{"compound": "stannite Cu2CdSiTe4", "space_group": "I-42m", "system": "B substituting for Cu, 1 in 8", "method": "PBEsol+D3", "calculated ε(lowest unoccupied) − ε(highest occupied) [eV]": 0.000}
{"compound": "Sc₄Pt₃Ga", "space_group": "R-3m", "method": "DFT (PBEsol)", "N(E) within ~0.4 eV of EF [states/eV per atom]": 0.650}
{"compound": "V₄Pd₄AgAu₃", "space_group": "C2", "method": "r2SCAN meta-GGA", "N(E) within ~0.4 eV of EF [states/eV per atom]": 0.854, "spin polarization near the Fermi level [%]": 34.17, "maximum local spin moment [μB]": 1.478}
{"compound": "Sc₂Zn₃Ge", "space_group": "Fmmm", "method": "DFT (PBEsol)", "cell volume per atom [Å³ per atom]": 17}
{"compound": "Zr₈Pd₅Pt₃Sn₂Ge₂Si₄", "space_group": "Cm", "method": "r²SCAN+rVV10", "average electron effective mass [m0]": 0.73}
{"compound": "AgSnMnTe₃(100) surface", "space_group": "P2₁/m", "system": "15.1 Å film", "method": "HISS", "work function [eV]": 5.0}
{"compound": "TiRh3", "space_group": "Pm-3m", "system": "Pb substituting for Ti, 1 in 8", "method": "optPBE-vdW", "substitution energy E_sub [eV]": 2.9}
{"compound": "Fe2Ni10AsP", "space_group": "I4/mmm", "method": "WC", "net spin moment [μB/atom]": 0.7}
{"compound": "ordered ZrS₁.₂₅Se₀.₂₅Te₀.₅", "space_group": "Pm", "system": "two-dimensional structure, 2 layers", "method": "rVV10", "calculated bandgap energy [eV]": 0.0}
{"compound": "La₆GeAs₃S₂", "space_group": "P-1", "system": "point defect P_As (site 2 of 2), 1 in 9", "method": "DFT (PBEsol)", "substitution energy E_sub [eV]": -0.1}
{"compound": "Rb5Cl4I", "space_group": "C2/m", "system": "(100) surface, 20.5 Å film", "method": "DFT (PBEsol)", "ionization potential (IP) [eV]": 4.3}
{"compound": "AuCu6Sn5", "space_group": "P-6m2", "system": "Pt substituting for Cu (site 1 of 3), 1 in 18", "method": "DFT (PBEsol)", "N(E) within ~0.4 eV of EF [states/eV per atom]": 0.363}